Within r2SCAN+rVV10, Cs2CaSnBr6 (space group Fm-3m) is found to have a ⟨q_Bader⟩(Cs) of 0.88 e, a ⟨q_Bader⟩(Ca) of 1.54 e, a ⟨q_Bader⟩(Sn) of 1.24 e and a ⟨q_Bader⟩(Br) of -0.76 e.
CaFeRh (space group Imma) was studied in r²SCAN, where its ⟨q_Bader⟩(Ca) equals 1.28 e, its ⟨q_Bader⟩(Fe) equals -0.05 e and its ⟨q_Bader⟩(Rh) equals -1.23 e.
ThCr2Si2-type SmIr2Si2 was studied in r²SCAN, where its ⟨q_Bader⟩(Sm) equals 1.65 e, its ⟨q_Bader⟩(Ir) equals -1.56 e and its ⟨q_Bader⟩(Si) equals 0.73 e.
Within r²SCAN, FeRh4Zn2Si (space group P4/mmm) is found to have a ⟨q_Bader⟩(Fe) of 0.75 e, a ⟨q_Bader⟩(Rh) of -0.62 e, a ⟨q_Bader⟩(Zn) of 0.49 e and a ⟨q_Bader⟩(Si) of 0.77 e.